Calculated properties

CaMg5La2(100) (space group I4/mmm, No. 139) (12.4 Å film) was studied in PBEsol, where its surface energy σ equals 0.78 J/m².
Within r2SCAN, PbSn2Te3(100) (space group Immm, No. 71) (9.0 Å film) is found to have a surface energy σ of 0.20 J/m².
A (010) slab of zinc tungstate (ZnWO4) (space group P21/c, No. 14) (7.0 Å film) was studied in r2SCAN, where its surface energy σ equals 0.66 J/m².
Ca2Cu3O5(100) (space group Cmmm, No. 65) (5.8 Å film) was studied in HISS (remark: doubtful: it includes the strain energy of another functional's geometry), where its surface energy σ equals 1.08 J/m².
Within r²SCAN+SOC, Ti2Ta(10-11) (space group P6/mmm, No. 191) (4.5 Å film) (remark: doubtful: it includes the strain energy of another functional's geometry) is found to have a surface energy σ of 2.17 J/m².
Within HISS, Nb3B2(101) (space group P4/mbm, No. 127) (5.8 Å film) (remark: doubtful: it includes the strain energy of another functional's geometry) is found to have a surface energy σ of 3.84 J/m².
BaAgI3(001) (space group C2/m, No. 12) (10.2 Å film) was studied in r2SCAN, where its surface energy σ equals 0.17 J/m².
CaPb2Te3(010) (space group Immm, No. 71) (6.4 Å film) was studied in PBEsol, where its surface energy σ equals 0.22 J/m².
Within r2SCAN, RuCo2Ni2Al5(010) (space group Amm2, No. 38) (6.0 Å film) (remark: doubtful: it includes the strain energy of another functional's geometry) is found to have a surface energy σ of 2.22 J/m².
Within optB88-vdW, GaAlNSb(010) (space group Cc, No. 9) (11.2 Å film) (remark: doubtful: it includes the strain energy of another functional's geometry) is found to have a surface energy σ of 0.62 J/m².
Within r2SCAN, a (010) slab of hafnium germanate (HfGeO4) (space group P21212, No. 18) (10.0 Å film) is found to have a surface energy σ of 1.38 J/m².
Within PET-OMat-S (machine-learned potential), Ta3B2(101) (space group P4/mbm, No. 127) (7.2 Å film) is found to have a surface energy σ of 3.48 J/m².
V3Mo2Rh(110) (space group P4/mmm, No. 123) (4.3 Å film) was studied in MACE-MPA-0 (machine-learned potential), where its surface energy σ equals 2.31 J/m².
The (110) surface of PdAu2Sn2Sb2 (space group C2/m) (11.9 Å film) was studied in HISS+SOC (remark: doubtful: it includes the strain energy of another functional's geometry), where its surface energy σ equals 0.70 J/m².
Within r2SCAN, Au2GaTe3(010) (space group Cc, No. 9) (6.6 Å film) is found to have a surface energy σ of 0.30 J/m².
KIn2ClBr2(110) (space group I4/mmm, No. 139) (6.4 Å film) was studied in PET-MAD-S 1.6 (machine-learned potential), where its surface energy σ equals 0.05 J/m².
D0a NbNi3(001) (13.5 Å film) was studied in HSE06 (remark: doubtful: it includes the strain energy of another functional's geometry), where its surface energy σ equals 2.65 J/m².
Within LDA, Ga5AlP4As2(010) (space group Cm, No. 8) (11.7 Å film) (remark: doubtful: it includes the strain energy of another functional's geometry) is found to have a surface energy σ of 0.86 J/m².
The (111) surface of Cs2PoI6 (space group Fm-3m) (20.3 Å film) was studied in HSE06, where its surface energy σ equals 0.04 J/m².
Within PBEsol, the (110) surface of NiO2F (space group C2221) (7.9 Å film) is found to have a surface energy σ of 0.75 J/m².
VRh3(311) (space group Pm-3m, No. 221) (4.5 Å film) was studied in PET-MAD-S 1.6 (machine-learned potential), where its surface energy σ equals 2.68 J/m².
The (010) surface of Pt4Pd3 (space group Immm) (5.9 Å film) was studied in r2SCAN, where its surface energy σ equals 1.93 J/m².
Within HSE06, MgRuIrGe(110) (space group F-43m, No. 216) (8.5 Å film) (remark: doubtful: it includes the strain energy of another functional's geometry) is found to have a surface energy σ of 1.93 J/m².
Within r2SCAN, the (11-20) surface of NbPtCu (space group P-6m2) (6.5 Å film) is found to have a surface energy σ of 2.35 J/m².
Within PBEsol, Ba2ThS6(100) (space group P42/nmc, No. 137) (5.5 Å film) is found to have a surface energy σ of 0.46 J/m².
CaPd4Sn2(101) (space group I4/mcm, No. 140) (11.6 Å film) was studied in r2SCAN, where its surface energy σ equals 1.17 J/m².
The (11-20) surface of CaZnOS (space group P63mc) (5.6 Å film) was studied in r2SCAN, where its surface energy σ equals 0.86 J/m².
LaRhSn2(100) (space group Cmcm, No. 63) (4.5 Å film) was studied in PBEsol, where its surface energy σ equals 0.94 J/m².
Al8Si(101) (space group I4/mmm, No. 139) (3.6 Å film) was studied in PBEsol, where its surface energy σ equals 1.19 J/m².
AuCuIn(110) (space group I4mm, No. 107) (9.6 Å film) was studied in MS-B86bl (remark: doubtful: it includes the strain energy of another functional's geometry), where its surface energy σ equals 0.49 J/m².
TaIr(001) (space group I41/amd, No. 141) (10.4 Å film) was studied in r²SCAN+rVV10, where its surface energy σ equals 3.26 J/m².
CaVGe3(11-20) (space group P63/mmc, No. 194) (12.3 Å film) was studied in PBEsol, where its surface energy σ equals 1.39 J/m².